According to DFT (r2SCAN), UAgSmO5 [#14] (remark: 4f levels left out) has a calculated least direct gap of 1.72 eV. At the DFT (r2SCAN) level, Fe2ZnGeN4 [#24] shows a calculated least direct gap of 0.99 eV. According to HSE06+D3, NiBiO2F [#8] has a calculated least direct gap of 3.68 eV, a density of 8.30 g/cm³ and an energy above competing phases of 89 meV/atom. At the SCAN level, Sr3As2 [R-3c] shows a calculated least direct gap of 1.18 eV. At the r²SCANh level, LaSc(BH4)6 [Fm-3] shows a calculated least direct gap of 5.30 eV, a density of 1.35 g/cm³ and an energy above competing phases of -1 meV/atom. According to hybrid DFT (HSE06), Bi2Se3 [#167] has a calculated least direct gap of 1.31 eV. In the lab, Bi2Se3 (tetradymite, R-3m) shows a band gap of 0.27 eV (298 K). At the r²SCAN+rVV10 level, TaSc2S5 [#2] shows a calculated least direct gap of 0.14 eV. At the hybrid DFT (HSE06) level, olivine FeLiPO4 shows a calculated least direct gap of 4.19 eV, a density of 3.60 g/cm³ and an energy above competing phases of -7 meV/atom. In experiments on FeLiPO4 (Pnma), the density is 3.6 g/cm³ (olivine, theoretical density). At the hybrid DFT (HSE06) level, Tc4V6CaO24 [#148] shows a calculated least direct gap of 2.68 eV, a density of 3.48 g/cm³ and an energy above competing phases of -27 meV/atom. At the DFT (r2SCAN) level, CaMnTiN3 [C2/m] shows a calculated least direct gap of 1.12 eV. At the r²SCAN+U level, Mn2Lu2O5 [#58] shows a calculated least direct gap of 1.82 eV. According to hybrid DFT (HSE06), NiCa4O5 [#26] has a calculated least direct gap of 4.44 eV, a density of 3.89 g/cm³ and an energy above competing phases of 44 meV/atom.